Simulation summary

compound, symmetry, system, functional, remark, result
molybdenite (MoS2), "P6_3/mmc, #194", "cobalt-for-molybdenum substitution (CoMo), 1 in 8", HSE06, "doubtful: the k-mesh, or the interpolation on it, may be too coarse", net spin moment of the cell 1 μB
intermetallic IrPtCo6Ni2, "Pm, #6", -, PBEsol, -, density of states within about 0.4 eV of the Fermi level 1.193 states/eV per atom; spin polarisation near the Fermi level -53.43 %; shear modulus (Hill average) 125.0 GPa; Young's modulus (Hill average) 321.6 GPa; highest zone-centre vibration of the computed cell 281.8 cm⁻¹; largest spin moment on one atom 1.819 μB